At the derived from AMSET without the carriers' screening of phonons (r²SCAN's bands fitted to HSE06's, with spin-orbit coupling), and from the phonons' Boltzmann equation (r²SCAN+rVV10) level, Y2TeS2 (space group Immm) shows a peak figure of merit with holes at 600 K for the lattice scaled from 300 K of 0.148.
According to derived from AMSET without the carriers' screening of phonons (r²SCAN's bands fitted to HSE06's, with spin-orbit coupling), and from the phonons' Boltzmann equation (r²SCAN), Cu2InGaSeS3 (space group P1) has a peak figure of merit with holes at 600 K for the lattice scaled from 300 K of 0.422.
According to derived from AMSET without the carriers' screening of phonons (r²SCAN's bands fitted to HSE06's, with spin-orbit coupling), and from the phonons' Boltzmann equation (r²SCAN), TaRuSb (space group F-43m) has a peak figure of merit with holes at 600 K for the lattice scaled from 300 K of 0.3.
According to derived from AMSET without the carriers' screening of phonons (r²SCAN's bands fitted to HSE06's, with spin-orbit coupling), and from the phonons' Boltzmann equation (r²SCAN+rVV10), CdAl4Sb4S (space group I-4) (temperature: 300) has a peak figure of merit with holes at 600 K for the lattice scaled from 300 K of 0.386.
According to derived from AMSET without the carriers' screening of phonons (r²SCAN's bands fitted to HSE06's, with spin-orbit coupling), and from the phonons' Boltzmann equation (r²SCAN), CuGaSnSe4 (space group I-4) has a peak figure of merit with holes at 600 K for the lattice scaled from 300 K of 0.365.
According to derived from AMSET without the carriers' screening of phonons (r²SCAN's bands fitted to HSE06's, with spin-orbit coupling), and from the phonons' Boltzmann equation (r²SCAN), Al2TeSe4 (space group I4/m) has a peak figure of merit with holes at 600 K for the lattice scaled from 300 K of 0.126.
At the derived from AMSET without the carriers' screening of phonons (r²SCAN's bands fitted to HSE06's, with spin-orbit coupling), and from the phonons' Boltzmann equation (r²SCAN+rVV10) level, Sc2GeTe4 (space group C2/m) shows a peak figure of merit with holes at 600 K for the lattice scaled from 300 K of 0.599.
According to derived from AMSET without the carriers' screening of phonons (r²SCAN's bands fitted to HSE06's, with spin-orbit coupling), and from the phonons' Boltzmann equation (r²SCAN), Ca3SnSe4 (space group R-3m) (temperature: 600, bands: hse06, carriers: holes, doping: 19) has a peak figure of merit with holes at 600 K for the lattice scaled from 300 K of 0.124.